DFT results

compound & system & theory & remark & result \\
\hline
the reaction Ti(N(CH3)2)2(NH2)Cl* → Ti(N(CH3)2)2(NH)Cl* + H* on N/Ti-terminated TiN(100) & - & harmonic transition-state theory on RPBE//rev-vdW-DF2 & - & base-10 logarithm of the forward reaction rate constant in s⁻¹ at 200 °C 1.3; base-10 logarithm of the forward reaction rate constant in s⁻¹ at 300 °C 3.3; base-10 logarithm of the forward reaction rate constant in s⁻¹ at 400 °C 4.8; log10 of the reverse reaction rate per site in s⁻¹ at unit coverages and 300 °C 5.4 \\
reaction Ru(C2H5)Cp(CO)2* → Ru(cyclo[CCHCHCHCH])(C2H5)(CO)2* + H* on Ru(0001) precovered with 10.1 H per nm² & periodic surface cell of 1.59 square nanometres & harmonic transition-state theory on rev-vdW-DF2 & this method missed its lab check on clean surfaces' barriers; the search may have missed a lower arrangement of the layer; may be too fast, as any rise to the separated fragments isn't counted & base-10 logarithm of the forward reaction rate constant in s⁻¹ at 200 °C 9.3; base-10 logarithm of the forward reaction rate constant in s⁻¹ at 300 °C 9.8; base-10 logarithm of the forward reaction rate constant in s⁻¹ at 400 °C 10.2; common logarithm of the reaction probability per surface collision from the gas phase at 300 °C, layer blocking not included 0.0 \\
CH$_3$CH$_2$OH(ads) → CH$_2$CH$_2$OH(ads) + H(ads) on Rh(111) at a CO precoverage of 9.9 nm⁻² & periodic surface cell of 1.01 square nanometres & harmonic transition-state theory on r²SCAN+rVV10//rev-vdW-DF2 & the same calculation in rev-vdW-DF2 missed its lab check on clean surfaces' barriers; the slab's lower magnetic state isn't used & base-10 logarithm of the forward reaction rate constant in s⁻¹ at 200 °C 4.4; base-10 logarithm of the forward reaction rate constant in s⁻¹ at 300 °C 5.8; base-10 logarithm of the forward reaction rate constant in s⁻¹ at 400 °C 6.8; log10 of the reverse reaction rate per site in s⁻¹ at unit coverages and 300 °C 9.0 \\
surface step CH$_2$CHCH$_2$* + O* → CH$_2$CHCH* + OH* on the (211) face of iridium & - & harmonic transition-state theory on RPBE//rev-vdW-DF2 & - & log₁₀(k$_1$/s⁻¹), forward step, per site with θ = 1 for each adsorbed reactant, T = 200 °C -4.2; log₁₀(k$_1$/s⁻¹), forward step, per site with θ = 1 for each adsorbed reactant, T = 300 °C -1.2; log₁₀(k$_1$/s⁻¹), forward step, per site with θ = 1 for each adsorbed reactant, T = 400 °C 0.9; log10 of the reverse reaction rate per site in s⁻¹ at unit coverages and 300 °C 2.1 \\
dissociation of adsorbed N(CH$_3$)$_2$ into adsorbed CH$_3$NCH$_2$ and an adsorbed H atom on Si-terminated MnP-type RhSi(011) (axes b < a < c) & - & harmonic transition-state theory on r²SCAN+rVV10//rev-vdW-DF2 & the same calculation in rev-vdW-DF2 missed its lab check on barriers & base-10 logarithm of the forward reaction rate constant in s⁻¹ at 200 °C 4.3; base-10 logarithm of the forward reaction rate constant in s⁻¹ at 300 °C 5.7; base-10 logarithm of the forward reaction rate constant in s⁻¹ at 400 °C 6.7; log10 of the reverse reaction rate per site in s⁻¹ at unit coverages and 300 °C 9.9 \\
loss of one N atom from adsorbed CH$_3$N to the surface, forming CH$_3$* and N*, on Al-terminated CuAl$_2$(001) (θ phase) & - & harmonic transition-state theory on RPBE//rev-vdW-DF2 & - & base-10 logarithm of the forward reaction rate constant in s⁻¹ at 200 °C -4.3; base-10 logarithm of the forward reaction rate constant in s⁻¹ at 300 °C -1.1; base-10 logarithm of the forward reaction rate constant in s⁻¹ at 400 °C 1.1; log10 of the reverse reaction rate per site in s⁻¹ at unit coverages and 300 °C -4.4 \\
CH$_2$CHCC(ads) → CHCHCC(ads) + H(ads) on CoAl(110) with mixed Al/Co termination & - & harmonic transition-state theory on rev-vdW-DF2 & this method missed its lab check on barriers & base-10 logarithm of the forward reaction rate constant in s⁻¹ at 200 °C 11.9; base-10 logarithm of the forward reaction rate constant in s⁻¹ at 300 °C 12.1; base-10 logarithm of the forward reaction rate constant in s⁻¹ at 400 °C 12.3; log10 of the reverse reaction rate per site in s⁻¹ at unit coverages and 300 °C 7.4 \\
the reaction NH2* → NH* + H* on Ni-terminated δ-Ni2Si(100) (axes b < a < c) & - & harmonic transition-state theory on rev-vdW-DF2 & this method missed its lab check on barriers & base-10 logarithm of the forward reaction rate constant in s⁻¹ at 200 °C -1.6; base-10 logarithm of the forward reaction rate constant in s⁻¹ at 300 °C 1.0; base-10 logarithm of the forward reaction rate constant in s⁻¹ at 400 °C 2.8; log10 of the reverse reaction rate per site in s⁻¹ at unit coverages and 300 °C 5.1 \\